DFT results

1. monoclinic C4H12N2O10P2V2 [P21/c]: r²SCAN+U+rVV10 magnitude of e²qQ/h at the V site 7.86 MHz, frequency of the uppermost V NQR line 1.64 MHz, main component V_zz of the EFG tensor at P 0.80 ×10²¹ V/m², electric field gradient asymmetry η at the phosphorus nucleus 0.91
2. TiTa5Nb4 [C2/m]: DFT (r2SCAN) mean Ti Bader volume 11.4 Å^3, mean Ta Bader volume 19.3 Å^3, mean Nb Bader volume 17.8 Å^3
3. Mn2NiSi [F-43m]: DFT (r2SCAN) ΔH_f -0.3 eV atom⁻¹
4. hexagonal SrNiO3 [P63/mmc]: r²SCAN+U mean net atomic charge of Sr from Bader analysis 1.68 e, mean net atomic charge of Ni from Bader analysis 1.47 e, mean net atomic charge of O from Bader analysis -1.05 e
5. triclinic Cr2 O7 Sr2 [P-1]: r²SCAN+U magnetic moment 0.2 μB per atom
6. monoclinic F1 S2 Tl1 Zr1 [P21/m]: DFT (r2SCAN) convex hull distance ΔE_hull 20 meV per atom, E_coh 4.88 eV atom⁻¹, theoretical density 5.25 g/cm3, E_form (SOC) -1.933 eV atom⁻¹
7. trigonal Cl6 K1 Sn1 V1 [P312]: r²SCAN+U+rVV10 main component V_zz of the EFG tensor at V 6.88 ×10²¹ V/m², electric field gradient asymmetry η at the vanadium nucleus 0.00, magnitude of e²qQ/h at the V site 8.65 MHz, frequency of the uppermost V NQR line 1.85 MHz, main component V_zz of the EFG tensor at Cl -8.10 ×10²¹ V/m², electric field gradient asymmetry η at the chlorine nucleus 0.72
8. Ca2Au4Ga3Sb [P-4m2]: DFT (r2SCAN) volume-normalized absorption cross section of a small nanosphere in water (400–700 nm) 22 μm²/μm³, volume-normalized absorption cross section of a small nanosphere in water (700–1350 nm) 4.7 μm²/μm³
9. orthorhombic Al4 La1 Ru1 [Pmma]: DFT (r2SCAN) C11 147 GPa, C12 73.4 GPa, C13 43.6 GPa, C22 172 GPa, C23 62.3 GPa, C33 136 GPa
10. ScSnSe3 [Cmc21]: r²SCAN+rVV10 reflectance dip wavelength 420 nm, minimum reflectance of the dip 30 %
11. tetragonal Ag1 Cs5 O2 Se1 [P4/mmm]: r²SCAN+rVV10 shifted to the HSE06 gap long-wavelength refractive index 1.86, clamped-ion dielectric permittivity ε(∞) 3.47, n(589 nm) 1.95, birefringence in the long-wavelength limit 0.057, double refraction for 589 nm light 0.080, lowest photon energy with direct absorption coefficient α_dir ≥ 1 μm⁻¹ 2.99 eV
12. tetragonal Cl1 F1 Fe1 [P42/mmc]: r²SCAN+U electron DOS mass m_de 18 m_e, effective density of states for electrons at T = 300 K 1.9e+21 cm^-3, gap to the next-higher conduction band in the same spin channel 0.00 eV, hole mass 19 m_e, effective hole mass for density of states calculations 20 m_e, effective density of states at the valence band edge at 300 K 2.3e+21 cm^-3